According to PBEsol, Ti4SiBi2 (I4/mcm) has a lowest Γ-point phonon frequency excluding acoustic modes (imaginary reported as negative) of 69.50 1/cm. At the PET-OMat-S (machine-learned potential) level, cubic Pd2P (Fm-3m, no. 225) shows a lowest Γ-point phonon frequency excluding acoustic modes (imaginary reported as negative) of 155.4 1/cm. At the PET-OMat-S (machine-learned potential) level, tetragonal NiCoMn2 (I-4m2, no. 119) shows a lowest Γ-point phonon frequency excluding acoustic modes (imaginary reported as negative) of 192.5 1/cm. At the r2SCAN+D3(BJ) level, Zr2TiS4Se2 (Cm) shows a lowest Γ-point phonon frequency excluding acoustic modes (imaginary reported as negative) of 59.25 1/cm. At the PBEsol level, tetragonal In2Sc2YN5 (I4/mmm, no. 139) shows a lowest Γ-point phonon frequency excluding acoustic modes (imaginary reported as negative) of 94.16 1/cm. At the PBEsol level, trigonal AlCu6Y2 (P-3m1, no. 164) shows a lowest Γ-point phonon frequency excluding acoustic modes (imaginary reported as negative) of 100.7 1/cm. According to PBEsol, rhombohedral ZnRu4V3 (R-3m, no. 166) has a lowest Γ-point phonon frequency excluding acoustic modes (imaginary reported as negative) of 133.8 1/cm. At the SevenNet-l3i5 (machine-learned potential) level, tetragonal Ni4GdAs2 (P42/mnm, no. 136) shows a lowest Γ-point phonon frequency excluding acoustic modes (imaginary reported as negative) of 76.51 1/cm. At the optPBE-vdW level, tetragonal TiScSi (P4/nmm, no. 129) shows a lowest Γ-point phonon frequency excluding acoustic modes (imaginary reported as negative) of 157.7 1/cm. According to PBEsol, MgZrRuRh (F-43m) has a lowest Γ-point phonon frequency excluding acoustic modes (imaginary reported as negative) of 167.7 1/cm. At the PET-OMat-S (machine-learned potential) level, trigonal AlZnNi4Hf2 (P-3m1, no. 164) shows a lowest Γ-point phonon frequency excluding acoustic modes (imaginary reported as negative) of 94.76 1/cm. At the PET-MAD-S 1.6 (machine-learned potential) level, SrRuRhP2 (I-4m2) shows a lowest Γ-point phonon frequency excluding acoustic modes (imaginary reported as negative) of 78.92 1/cm. At the PBEsol level, tetragonal Al4CoIr5 (P4/mmm, no. 123) shows a lowest Γ-point phonon frequency excluding acoustic modes (imaginary reported as negative) of 65.62 1/cm. According to PBEsol, tetragonal MnNb2Si2 (P4/mbm, no. 127) (remark: not the ground state) has a lowest Γ-point phonon frequency excluding acoustic modes (imaginary reported as negative) of 125.6 1/cm. At the PBEsol level, Ir2CoPt (R3m) shows a lowest Γ-point phonon frequency excluding acoustic modes (imaginary reported as negative) of 69.00 1/cm. At the MACE-MPA-0 (machine-learned potential) level, MgTiAuAg (F-43m) shows a lowest Γ-point phonon frequency excluding acoustic modes (imaginary reported as negative) of 79.12 1/cm.